Formula, Symmetry, Case, Theory, Result
ilmenite-type zinc metastannate, "R-3, No. 148", "substitutional Cr on the Sn site (Cr_Sn), substitution level 1/8", r2SCAN+rVV10, net spin magnetic moment per cell 2 Bohr magnetons; maximum local spin moment 1.781 Bohr magnetons
PtTi3O, "I4/mcm, No. 140", -, BEEF-vdW, "near-Fermi-level density of states (DOS, window half-width ≈ 0.4 eV) 0.986 states/eV per atom"
Al6Cu2AgNi, "Cm, No. 8", "(010) facet, thickness t = 8.2 Å", DFT (PBEsol), calculated E_gap 0.00 eV
Pd4Cu, I4/mmm, "(110) surface, 3.9 Å film", DFT (r2SCAN), E_vac − EF 5.00 eV
Ga2Mo2C, "P63/mmc, No. 194", "substitutional As on the Ga site (As_Ga), substitution level 1/16", DFT (r2SCAN), a 3.063 Å; c-axis lattice parameter 17.82 Å; average distance from the dopant site to its 10 nearest neighbors 2.871 Å; volumetric strain based on volume per atom 0.416 %
MgZn4Se4Te, Imm2, "(010) surface, 8.2 Å film", HSE12, calculated E_gap 2.91 eV
SnSc2MgO6, -, "(10-10) thin film, ca. 9 Å thick, in the ordered crystal's own setting, outermost Sc sites occupied by Al", hybrid DFT (HSE06), electron affinity χ 4.58 eV
rhombohedral B13C2, -, -, optB86b-vdW, "near-Fermi-level density of states (DOS, window half-width ≈ 0.4 eV) 0.225 states/eV per atom"